Calculated properties

## amorphous indium gallium zinc oxide with an atomic ratio of In:Ga:Zn = 2:1:1, O atom (bonded to 1 In, 1 Ga and 2 Zn; to 1 In, 1 Ga and 1 Zn without the defect; 3.56 Å from the defect) at interstitial H (charge -1; as H on metal; nearest metals Ga at 1.6 Å, In at 2.6 Å, Ga at 2.7 Å, Zn at 2.7 Å and Ga at 2.8 Å)
r²SCAN results
remark: not checked against measurements; a learned potential made the glass; usually not the lowest form at this charge; without the cell's charged background, about 0.2 eV higher per unit of positive charge; with the core hole its sign may differ
O 1s XPS binding energy shift (initial-state approximation) referenced to the mean of all O sites in the defect-free film: -0.41 eV
change in the atom's initial-state O 1s binding energy on introducing the defect: 0.04 eV

## wet-etch step in which aqueous OH⁻ breaks the Si-H bond of the silicon model cluster SiH(SiH3)F-H, with 3 extra explicit water molecules and 1 M etchant, via an associative route
LC-ωPBE-D3(BJ)/SMD//B3LYP-D4 results
remark: this method missed its lab check
relative free energy ΔG of the adduct IM1 at 25 °C (separated reactants taken as zero): -17.6 kJ mol⁻¹
relative free energy of the bond-cleaved second intermediate bearing a new group on its center (25 °C, sum of isolated reactants set to zero): 24.8 kJ mol⁻¹
relative free energy of the product complex (PC) at 25 °C, with the sum of the isolated reactants set to zero: -87.3 kJ mol⁻¹

## β-Ga2O3(010) surface without terminating groups, etch step PF3(g) → F (on 2 Ga) + PF2 (on 1 Ga and 1 O), with the surface's Ga-O parted (PF3 breaking its P-F bond), supercell cross-section 1.37 nm²
RPBE//r²SCAN+rVV10 results
remark: not checked against measurements; the surface is metastable, as it has a lower form
reaction energy from separated reactants to product: -1.96 eV

## wurtzite Al0.67Sc0.33N co-doped with Mg (2.08% of cation sites) and Si (2.08% of cation sites), stress-free, Al30Sc16SiMgN48 SQS supercell, one configuration
HSE06 results
remark: not checked against measurements
cell parameter a: 3.263 angstrom
c lattice parameter: 5.001 angstrom

## a-Ta2O5 (4.7 OH/nm²), surface O atom (bonded to 2 Ta; 2.0 Å below the adsorbate-free surface's top heavy atom) beside the adsorbed product of the step O-Zr(C5H5)(NMe2)2* + H2O → O-Zr(C5H5)(NMe2)(OH)* + HNMe2 (earlier: ZrCp(NMe2)3 binds at O-H and loses NMe2 as HNMe2), adsorbate coverage of 0.79 per nm²
HSE06 ΔSCF on r²SCAN+rVV10 geometries results
remark: its lab check passed, but had no case like this; one small patch, and a learned potential made the glass; the surface is metastable, as it has a lower form; the product may have lower forms
EB(O 1s) (adsorbate-free surface E_vac = 0, calibrated to one experimental line): 534.67 eV
O 1s binding energy shift relative to the substrate peak: -0.65 eV

## zinc-blende BN, Cl_N, neutral defects at 1e20 cm⁻³
r²SCAN + T-matrix and Boltzmann transport results
remark: this method missed its lab check
κL reduction at 300 K: 56 %
defect contribution to the thermal resistivity at 300 K: 1.6 m K/kW

## 4H-SiC, (P_Si + Mg_Si) complex, 4H polytype, charge +1, spin 1, on the quasi-cubic site of Si and the quasi-cubic site of Si, about C1 symmetry, nucleus: C with 3 Si at 1.83 to 1.84 Å and 1 Mg at 2.10 Å, 3.42 Å from the atom with the most spin
PBEsol on HSE06 geometries results
¹³C Fermi contact term a: 7.72 MHz
anisotropic ¹³C HFC A_aniso (A∥ = A_iso + 2A_aniso): 7.71 MHz
net spin within the atom's Voronoi cell: 0.174 electrons

## H-covered C(110) diamond, reaction SiH3(g) + H* → SiH4(g) (abstraction by a radical) at a surface C atom, periodic surface cell, 1.07 nm²
HSE06-D3(BJ)//r²SCAN+rVV10 with a ωB97M-V cluster correction results
remark: r2SCAN+rVV10 missed its lab check on barriers
Ea from the adsorbed state: 0.71 eV
ETS relative to separated reactants: 0.45 eV
Ea,rev (from adsorbed products): 0.49 eV
overall kinetic barrier for reaction and desorption (largest cumulative climb between any state and a later one): 0.71 eV

## GaN, W_Ga, charge +2, spin 1/2, about Cs symmetry, nucleus: W with 4 N at 1.91 to 1.94 Å, part of the defect and with the most spin
DD-PBE0 on HSE06 geometries results
net spin within the atom's Voronoi cell: 0.686 electrons

## Si3N4 on polar Al0.25Ga0.75N surfaces, N atom (bonded to 3 Si at 1.74 to 1.79 Å; 3.6 Å from the defect's centre; 3.6 Å into the amorphous Si3N4 from the interface at the metal face (0001) of Al0.25Ga0.75N) at an N vacancy (charge +1; 5.3 Å into the amorphous Si3N4 from the interface at the N face (000-1) of Al0.25Ga0.75N) in a stack
HSE06 results
remark: one small model of the interface; includes a wider rearrangement of the stack
q_N (IAO, ground state): -1.10 e

## Fe adatom on Mo(211)
GGA-PBEsol results
remark: the same calculation in r2SCAN+rVV10 missed its lab check on metal adatoms
adsorption energy relative to the free atom (negative = bound): -5.225 eV

## Ru2Al3 (space group I4/mmm), randomly placed F atoms on Ru sites, 6.0 per 100 lattice sites, or 15% of the Ru sites
GGA-PBEsol results
remark: many defects may have changed form on relaxing; not fully relaxed
d_min(F–F): 2.26 angstrom
minimum F–Ru nearest-neighbor distance: 2.22 angstrom
minimum F–Al nearest-neighbor distance: 1.80 angstrom
d_min(Ru–Ru): 2.92 angstrom
minimum Ru–Al nearest-neighbor distance: 2.36 angstrom
d_min(Al–Al): 2.51 angstrom

## Zn2SnO4 (space group P4122), Ru on Sn's site
DD-RSH-CAM results
no-phonon line energy for hole trapping by the defect in charge state 0: 2.64 eV
Franck–Condon shift for hole capture at charge 0: 0.83 eV
mean phonon energy ħω for hole capture at q = 0: 72 meV
Huang–Rhys factor (lower bound) for hole capture in the 0 charge state: 11.5
crossing-point barrier for nonradiative multiphonon hole capture by the center in charge state 0: 0.99 eV
PL peak position for radiative hole capture by the 0 charge state: 1.81 eV

## a free-standing (001) film of 6 cation layers cut from monoclinic (P21/c) ZrO2, 2×1 cell, bare, doped with 1 Mg for Zr and 1 O vacancy per 54 Å² cell, dopants in the middle layers
r²SCAN on r²SCAN+rVV10 geometries results
remark: not checked against measurements; the doped film is only metastable
energy of solution of Mg from B1 MgO, releasing monoclinic ZrO2: 1.466 eV per Mg
magnitude of the change in the vacuum-level step ΔE_vac due to doping: 0.25 eV

## α-cristobalite SiO2(101) with 4.9 single silanols per nm², band of the bend of OH bonded to Al and Si (mixed with the rock of CH3 bonded to Al; the lower in wavenumber of 2 such; one mode per cell) at the reacting site after the step O-SiMe3* + AlMe3 → O-AlMe2* + SiMe4 (earlier: SiMe3(NMe2) binds at O-H and loses NMe2 as HNMe2), 1.6 nm² cell
r²SCAN+rVV10 results
remark: the product may have lower forms; less sure, as it couples to atoms that were held
share of the assigned vibration in the band: 62 %

## diamond cubic Si (space group Fd-3m), As on Si's site next to S on Si's site, charge 0, spin 1/2, about Cs symmetry, nucleus: Si with 1 S at 2.28 Å and 3 Si at 2.33 to 2.36 Å, 3.95 Å from the atom with the most spin
r²SCAN on HSE06 geometries results
remark: the cell is far too small for this state; the isotropic part lacks core polarization
²⁹Si isotropic hyperfine coupling constant: -28.9 MHz
²⁹Si dipolar hyperfine coupling T (A∥ = a_iso + 2T): -8.10 MHz

## (0001)-oriented β-Si3N4 with 6.0 NH2 and 6.0 NH surface species per nm², band of the symmetric N-H stretch of NH2 bonded to Hf (one mode per cell) at the reacting site before the step N-Hf(NH2)(NMe2)2* + NH3 → N-Hf(NH2)2(NMe2)* + HNMe2 (earlier: Hf(NMe2)4 binds at N-H and loses NMe2 as HNMe2, then NH3 replaces the grafted group's NMe2 with NH2, releasing HNMe2), supercell cross-section 1.5 nm²
r²SCAN+rVV10 results
remark: not checked against measurements
IR band intensity per simulation cell (electric field along the surface normal): 1.3 km/mol

## AlN, vanadium atom occupying an Al lattice site, charge -1, spin 3/2, about C1 symmetry, nucleus: V with 4 N at 2.06 to 2.11 Å, part of the defect and with the most spin
PBEsol on HSE06 geometries results
remark: not checked against measurements; the sign means little, as η is near 1
⁵¹V quadrupolar coupling constant: 5.37 MHz

## InP (space group F-43m), ordered substitutional alloy with Ge occupying 1/8 of the In sites, F-43m In7GeP8 cell, zero net charge, [111] tensile loading, transverse and shear stresses relaxed
r²SCAN results
true tensile stress at 1% strain: 0.85 GPa
true tensile stress at 2.5% strain: 2.13 GPa
true tensile stress at 5% strain: 4.33 GPa
true tensile stress at 7.5% strain: 6.49 GPa
true tensile stress at 10% strain: 8.44 GPa
true tensile stress at 12.5% strain: 10.0 GPa

## luzonite Ga0.75Al0.25As (space group P-43m), Ru_i, alloy with ordered site occupancies
G0W0@r²SCAN + r²SCAN relaxation energies results
remark: a lower state may be missing; less sure for a partly filled d or f shell; not converged with the cell's size; not checked against measurements
E(2+/1+) - E_VBM: 0.52 eV

## bixbyite In2O3 (space group Ia-3), Au on In's site, charge +1, spin 1/2, on the In site with 6 O at a mean 2.18 Å, about Ci symmetry, nucleus: In with 6 O at 2.11 to 2.23 Å, 3.84 Å from the atom with the most spin, mean of 2 alike
PBEsol on HSE06 geometries results
remark: this charge is never the stable one
¹¹⁵In nuclear quadrupole coupling constant: -132 MHz
net spin within the atom's Voronoi cell: 0.001 electrons

## baddeleyite-type HfO2, (H_i + Y_Hf) complex, charge -1, spin 1/2, about C1 symmetry, nucleus: Hf with 7 O at 2.05 to 2.23 Å, 3.34 Å from the atom with the most spin
HSE06 results
remark: hardly checked against measurements for such a metal; this charge is never the stable one; the orbital term is left out, and may be large; the isotropic part lacks core polarization
A_iso(¹⁷⁷Hf): 17.1 MHz
¹⁷⁷Hf anisotropic hyperfine parameter b (A∥ = a + 2b): -0.86 MHz

## polar orthorhombic (Pca21) HfO2 with Y on 6.25% of the cation sites and compensating vacancies on 1.56% of the O sites, (001) film at +3% biaxial strain, one quasi-random Hf30Y2O63 cell, lowest unconstrained path found for polarization reversal in 32 formula units
r²SCAN+rVV10 results
average volume per cation in the transition-state structure: 35.08 Å³
calculated energy band gap (at the transition state): 3.89 eV

## crystalline InGaZnO4 (R3m) containing 7.7×10²⁰ cm⁻³ of substitutional Se on 1.56% of the O positions, Ga–Zn layer-segregated crystal, periodically repeated neutral dopant, 3m-symmetric site next to 1 Ga and 3 Zn, fixed undoped r2SCAN cell, no spin–orbit coupling
r²SCAN results
remark: not checked against measurements; another form is close in energy, and other methods may prefer it
number of free carriers each dopant contributes to the host bands: 0.00